{"formula": "ordered Sc2S0.5Te2.5", "sg": "No. 12", "xc": "MS-B86bl", "density of states within about 0.2 eV of the Fermi level [states/eV per atom]": 0.172}
{"formula": "Rh2YAs2", "sg": "No. 129", "xc": "AM05", "density of states within about 0.2 eV of the Fermi level [states/eV per atom]": 0.614}
{"formula": "PdRh2La2", "case": "(100) thin film, approximately 9 Å thick, indexed in the unit cell of the ordered structure", "xc": "PBEsol", "density of states within about 0.2 eV of the Fermi level [states/eV per atom]": 0.691}
{"formula": "RuFeIr3", "case": "(001) film, about 10 Å thick (on the ordered crystal's own axes), with Pt for the outermost Ir", "xc": "BEEF-vdW", "density of states within about 0.2 eV of the Fermi level [states/eV per atom]": 1.215, "spin polarisation near the Fermi level [%]": 6.89, "largest spin moment on one atom [μB]": 2.192}
{"formula": "CuPt4(110) surface", "sg": "No. 87", "case": "8.6 Å thick film", "xc": "r²SCAN", "density of states within about 0.2 eV of the Fermi level [states/eV per atom]": 1.312}
{"formula": "In2Ir3V", "sg": "No. 123", "xc": "PBEsol", "density of states within about 0.2 eV of the Fermi level [states/eV per atom]": 0.689}
{"formula": "InPdCa4(110) surface", "sg": "No. 15", "case": "14.5 Å thick film", "xc": "vdW-DF2", "density of states within about 0.2 eV of the Fermi level [states/eV per atom]": 0.699}
{"formula": "Cu3Ba2O5(100) surface", "sg": "No. 65", "case": "5.9 Å thick film", "xc": "r²SCAN", "density of states within about 0.2 eV of the Fermi level [states/eV per atom]": 0.263}